Computed values

DFT-PBEsol run on Hf2CoAl8 (P4/mmm), zirconium-on-hafnium substitution (Zr_Hf), 1 out of 8 finished: density of electronic states g(E) within roughly 0.4 eV on either side of the Fermi level = 0.383 states/eV per atom
DFT-HSE06 run on Al5As2Sb3 (R3m) finished: formation enthalpy = -0.38 eV atom⁻¹